Computed values

* ZnSnO3 (C2/m): rigid-ion Morse (force field) shear modulus (VRH average) 76.44 GPa, isotropic Young's modulus in the Voigt–Reuss–Hill (VRH) scheme 194.7 GPa
* CaPbAl4Te8 (P422, tetragonal): PET-MAD-S 1.6 (machine-learned potential) shear modulus (VRH average) 13.51 GPa, isotropic Young's modulus in the Voigt–Reuss–Hill (VRH) scheme 34.98 GPa, elastic constant C11 36.32 GPa, elastic constant C12 25.56 GPa, elastic constant C13 15.87 GPa, elastic constant C33 73.26 GPa
* CaCdAsBr (P-6m2, hexagonal), using the CaCdAsCl cell parameters: PBE (remark: doubtful) shear modulus (VRH average) 7.89 GPa, isotropic Young's modulus in the Voigt–Reuss–Hill (VRH) scheme 22.41 GPa, elastic constant C11 68.39 GPa, elastic constant C12 65.98 GPa, elastic constant C13 13.20 GPa, elastic constant C33 98.38 GPa
* PtAu7 (Fm-3m, cubic): EAM (force field) shear modulus (VRH average) 28.35 GPa, isotropic Young's modulus in the Voigt–Reuss–Hill (VRH) scheme 80.49 GPa, elastic constant C11 187.3 GPa, elastic constant C12 156.9 GPa, elastic constant C44 42.92 GPa, Voigt-Reuss-Hill Poisson ratio ν_VRH 0.420